First-principles data

compound  symmetry  system  theory  calculated direct gap Eg,dir [eV]
Bi5Sb3S12  Pm  in the unit cell of Bi5Sb3Se12  PBE  1.232